[G₀W₀@r2SCAN (with r2SCAN's spin-orbit coupling added)] monoclinic Hg2BaO2 (#12): calculated direct bandgap Eg,dir (G0W0 with SOC) = 3.34 eV, lowest direct bandgap relative to the fundamental bandgap (one-shot GW with spin-orbit interaction) = 0.31 eV
[G₀W₀@r2SCAN (without spin-orbit coupling, for such light atoms)] KF2 (I4/mmm): calculated direct bandgap Eg,dir (G0W0 with SOC) = 4.47 eV, lowest direct bandgap relative to the fundamental bandgap (one-shot GW with spin-orbit interaction) = 0.09 eV